orthorhombic Ti3FeNi2 [Cmmm] | r²SCAN + SOC | anisotropy energy E_ani: 0.036 meV per magnetic atom
triclinic Li2CaMoCl8 [P-1] | r²SCAN+U+rVV10 shifted to the HSE06 gap | threshold energy for direct absorption of 10 per micrometer: 3.82 eV
orthorhombic Y4InS2 [Cmcm] | r²SCAN+rVV10 | number of interstitial electrons per formula unit: 0.18
monoclinic Na2Ce2US6 [C2/m] | r²SCAN+rVV10 | electric field gradient V_zz at Na: -0.194 ×10²¹ V/m² | sodium electric field gradient (EFG) asymmetry parameter: 0.34 | size of the Na NMR quadrupolar coupling C_Q: 0.488 MHz | maximum sodium nuclear quadrupole resonance (NQR) frequency: 0.249 MHz
monoclinic FeRh2Se4 [C2/m] | DFT-r2SCAN | T_CW: -150 K
tetragonal MgIr3Al2 [P4/mmm] | DFT-r2SCAN | a* (CIELAB colour): -1
hexagonal Zr2N2Se [P63/mmc], substitutional O impurity at the N site (O_N), Δμ at the growth limit of lowest defect ΔH_f | r²SCAN with HSE06 band edges (remark: further charges may be stable; Its formation energy is below zero at every Fermi level, so either the crystal takes up this defect in bulk, or a competing phase that would limit it isn't listed) | defect formation energy E^f for a mid-gap Fermi level: -0.74 eV
monoclinic Ba6AuGa2N [P21/c] | DFT-r2SCAN | electric field gradient V_zz at Au: 4.63 ×10²¹ V/m² | gold electric field gradient (EFG) asymmetry parameter: 0.53 | size of the Au NMR quadrupolar coupling C_Q: 61.3 MHz | maximum gold nuclear quadrupole resonance (NQR) frequency: 32.1 MHz
triclinic BGGS (BaGa2GeS6) [P1] | DFT-r2SCAN | electron polaron effective mass: 3.2 mₑ
amorphous Sb19Ge7Te44S30 | r²SCAN with HSE06's shift (remark: a learned potential made the glass; this method missed its lab check) | refractive index at 1550 nm: 3.597
amorphous Zr41Ti34Ni25 | DFT-r2SCAN (remark: a learned potential made the glass; the density missed its lab check) | mean coordination by solid-angle shells: 12.320 | mean bond length by solid-angle shells: 2.936 Å
cubic InAl3As4 [P-43m], In vacancy (V_In) | r²SCAN with HSE06 band edges | (−1/−2) defect level above the top of the valence band: 1.02 eV | (−1/−2) defect level below the bottom of the conduction band: 1.16 eV | (−2/−3) defect level above the top of the valence band: 1.35 eV | (−2/−3) defect level below the bottom of the conduction band: 0.82 eV